DFT results

[HSE06-D3(BJ)//r2SCAN+rVV10] product state of O-H* + CoCp(CO)2 → O-Co(CO)2* + CpH on a-Al2O3 at 7.2 OH nm⁻², reaction Co(CO)2* + H2 → CoH(CO)2* + H* (with that H on an atom that held the fragment), A = 1.11 nm² per cell (remark: not checked against measurements; one patch of a glass that a learned potential made; the slab has a lower form): surface reaction barrier starting from the adsorbed state = 0.85 eV, saddle-point energy relative to the isolated reactants = 0.73 eV, reaction energy from the separated reactants to the adsorbed products = 0.29 eV
[rev-vdW-DF2//r2SCAN+rVV10] disordered RuO2 layer on Ru(0001), with 3.8 OH per nm² (a model of ruthenium's native oxide), reaction C5H7O2* + H* → Hacac at a full inhibitor layer of acetylacetone (enol) (bound by Hacac + OH* → C5H7O2* + H2O; 2.5 per nm²), 1.57 nm² cell (remark: r2SCAN+rVV10 missed its lab check on layers' densities and losses; a higher saddle may lie on the way; a structure isn't fully relaxed; its electronic state is in doubt; one patch of a glass that a learned potential made; other bonds change too): activation energy E_a = 2.32 eV
[r2SCAN+rVV10] clean copper (111) surface, reaction Ru(C6H6)(chd) → C12H13Ru* + H* (by C-H scission; Ru(C6H6)(chd) = (benzene)(1,3-cyclohexadiene)ruthenium), A = 0.88 nm² per cell (remark: this method missed its lab check on barriers): surface reaction barrier starting from the adsorbed state = 0.93 eV, saddle-point energy relative to the isolated reactants = -0.02 eV
[optB88-vdW//r2SCAN+rVV10] clean molybdenum (110) surface, reaction [C6H6N]* + MoF6 → F* + [C6H6N]MoF5* at a full inhibitor layer of aniline (bound by aniline → C6H6N* + ½ H2; 2.6 per nm²), A = 1.54 nm² per cell (remark: not checked against measurements; the adsorbed precursor is ionized, so this holds only at about one per cell): surface reaction barrier starting from the adsorbed state = 0.80 eV
[HSE06-D3(BJ)//r2SCAN+rVV10] β-Si3N4(0001) slab with coverages of 6.0 nm⁻² for Si-H and 6.0 nm⁻² for NH, reaction Si-H* + MoCl5 → Si-MoCl4* + HCl, A = 1.50 nm² per cell (remark: r2SCAN+rVV10 missed its lab check on barriers; an approximate top, which may be no true saddle; includes a rearrangement of the surface; the adsorbed molecule has a nearly broken bond): surface reaction barrier starting from the adsorbed state = 2.04 eV
[r2SCAN+rVV10] TiN(100) (clean surface), reaction Mo(CO)6 → Mo(CO)5* + CO* at a full inhibitor layer of pivalic acid (bound by tBuCOOH → C5H9O2* + ½ H2; 3.9 per nm²), less one molecule per cell,, A = 1.78 nm² per cell (remark: not checked against measurements; its electronic state is in doubt): surface reaction barrier starting from the adsorbed state = 2.63 eV, reaction energy from the separated reactants to the adsorbed products = 0.21 eV
[rev-vdW-DF2//r2SCAN+rVV10] amorphous HfO2 with 6.7 OH/nm², reaction O-H* + ZnEt2 → O-ZnEt* + C2H6 (ZnEt2 = diethylzinc), A = 1.19 nm² per cell (remark: r2SCAN+rVV10 missed its lab check on barriers; one patch of a glass that a learned potential made): surface reaction barrier starting from the adsorbed state = 0.57 eV, saddle-point energy relative to the isolated reactants = -0.18 eV
[rev-vdW-DF2//r2SCAN+rVV10] distorted cubic TaN(100), bare, reaction MoO2Cl2 → MoOCl2* + O* at a full inhibitor layer of pyridine (bound by pyridine → C5H4N* + ½ H2; 5.2 per nm²), A = 1.54 nm² per cell (remark: not checked against measurements; the adsorbed precursor is ionized, so this holds only at about one per cell; the ideal slab's distortion is peculiar to this cell; the reference layer relaxed to a lower form): surface reaction barrier starting from the adsorbed state = 1.89 eV
[rev-vdW-DF2//r2SCAN+rVV10] bare W(110), reaction C2F3O* + H2 → C2HF3O + H* at a full inhibitor layer of CF3COOH (bound by CF3COOH → C2OF3* + O* + ½ H2; 3.4 per nm²), 1.48 nm² cell (remark: r2SCAN+rVV10 missed its lab check on layers' densities and losses): surface reaction barrier starting from the adsorbed state = 0.06 eV, saddle-point energy relative to the isolated reactants = 0.04 eV, highest energy barrier from a minimum lying on the path itself = 1.05 eV, reaction energy from the separated reactants to the adsorbed products = -0.38 eV, reaction energy from the separated reactants to the separated products = 1.59 eV, energy of desorption of the volatile product = 1.97 eV
[r2SCAN+rVV10] methylated amorphous SiO2 (a model of SiOCH), with 2.8 Si-CH3 and 1.4 OH per nm², carrying the product of O-H* + Mo(C6H6)2 → O-Mo(C6H6)(C6H6·H)*, reaction Mo(C6H6)(C6H6·H)* + H2 → Mo(C6H6·H)(H2)* + C6H6 (with the co-reactant's H-H bond parted), 1.45 nm² cell (remark: not checked against measurements; a lower path may exist; one patch of a glass that a learned potential made; the slab may have a lower form): surface reaction barrier starting from the adsorbed state = 0.78 eV, saddle-point energy relative to the isolated reactants = 0.72 eV
[optB88-vdW//r2SCAN+rVV10] clean cobalt (0001) surface, reaction CoCp2 → Co(C5H5)* + C5H5* (CoCp2 = bis(cyclopentadienyl)cobalt) at a full inhibitor layer of acetic acid (bound by AcOH → C2H3O2* + ½ H2; 6.8 per nm²), less one molecule per cell,, A = 1.47 nm² per cell (remark: not checked against measurements; a structure isn't fully relaxed; from a constrained structure, not a true saddle; its electronic state is in doubt; the inhibitors move aside, over an unknown barrier): surface reaction barrier starting from the adsorbed state = 4.29 eV
[optB88-vdW//r2SCAN+rVV10] Si(100)-(2×1), with one NH2 and one H on each dimer, and every NH2 on the same side of the row, reaction Ru(tmm)(CO)3 → Ru(tmm)(CO)2* + CO (Ru(tmm)(CO)3 = tricarbonyl(trimethylenemethane)ruthenium), 1.18 nm² cell (remark: r2SCAN+rVV10 missed its lab check on barriers): surface reaction barrier starting from the adsorbed state = 1.62 eV, saddle-point energy relative to the isolated reactants = 0.99 eV
[rev-vdW-DF2//r2SCAN+rVV10] Cu2O(100) with 5.6 bridging OH per nm² (a model of copper's native oxide), carrying the product of O-H* + Ru(EtCp)(dmpd) → O-Ru(EtCp)* + Hdmpd, reaction Ru(EtCp)* + H2 → RuH* + EtCpH, 1.43 nm² cell (remark: not checked against measurements; a spin crossing wasn't calculated; the precursor's own reaction is doubtful): surface reaction barrier starting from the adsorbed state = 1.07 eV, saddle-point energy relative to the isolated reactants = 0.98 eV, highest energy barrier from a minimum lying on the path itself = 1.04 eV
[r2SCAN+rVV10] amorphous WO3 with 4.1 OH per nm² (a model of tungsten's native oxide), carrying the product of O-H* + Ru(cymene)(chd) → O-Ru(chd)(cymene·H)*, reaction Ru(chd)(cymene·H)* + H2 → RuH(chd)* + cymene·H2 (with further changes of bonds), A = 1.46 nm² per cell (remark: not checked against measurements; a lower path may exist; one patch of a glass that a learned potential made): surface reaction barrier starting from the adsorbed state = 1.08 eV, saddle-point energy relative to the isolated reactants = 1.02 eV
[HSE06-D3(BJ)//r2SCAN+rVV10] hydroxylated monoclinic ZrO2(-111), with 4.5 bridging OH per nm², carrying the product of Ru(dmbd)(CO)3 → Ru(dmbd)(CO)2* + CO, reaction Ru(dmbd)(CO)2* + H2 → Ru(dmbd)(CO)(H2)* + CO, A = 1.33 nm² per cell (remark: not checked against measurements): surface reaction barrier starting from the adsorbed state = 1.91 eV, saddle-point energy relative to the isolated reactants = 1.69 eV, reaction energy from the separated reactants to the adsorbed products = 1.15 eV, reaction energy from the separated reactants to the separated products = 1.23 eV, energy of desorption of the volatile product = 0.08 eV
[r2SCAN+rVV10] TiC(100) (clean surface), reaction RuCp2 → Ru(C5H5)* + C5H5* (RuCp2 = bis(cyclopentadienyl)ruthenium), A = 1.21 nm² per cell (remark: this method missed its lab check on barriers; a lower path may exist; a structure isn't fully relaxed; the path was followed in a higher electronic state): surface reaction barrier starting from the adsorbed state = 2.18 eV, saddle-point energy relative to the isolated reactants = 1.49 eV
[HSE06-D3(BJ)//r2SCAN+rVV10] GaN(0001) with 75% of the surface Ga atoms bearing OH and 25% bearing H2O, reaction O-H* + RuO4 → O-RuO3(OH)*, A = 1.05 nm² per cell (remark: r2SCAN+rVV10 missed its lab check on barriers; a higher saddle may lie on the way; a lower path may exist; its electronic state is in doubt; other bonds change too; the polar slab has an unscreened field; the slab has a lower form): surface reaction barrier starting from the adsorbed state = 1.11 eV, saddle-point energy relative to the isolated reactants = 0.67 eV
[optB88-vdW//r2SCAN+rVV10] amorphous MoO3 with 4.1 OH per nm² (a model of molybdenum's native oxide), carrying the product of O-H* + Ru(tmm)(CO)3 → O-Ru(CO)3(tmm·H)*, reaction Ru(CO)3(tmm·H)* + H2 → Ru(CO)2(tmm·H)(H2)* + CO, A = 1.46 nm² per cell (remark: not checked against measurements; one patch of a glass that a learned potential made; the ligand could probably leave far faster unaided): surface reaction barrier starting from the adsorbed state = 1.49 eV, saddle-point energy relative to the isolated reactants = 1.27 eV